Computed values

NbAs (I41md, No. 109), uniaxial [110] strain of -2.25%; r²SCAN; E_strain: 9.634 meV/atom; σ (uniaxial, tension positive): -7.764 GPa